Computed values

WMo2Te6 in Cmcm; HSE06 with spin-orbit coupling; Rashba contribution to the spin texture at the conduction band edge (HSE06): 0.00 %; valence-band-edge valley splitting calculated with HSE06: 0.000 meV; HSE06+SOC band gap indirectness (E_dir − E_g): 0.09 eV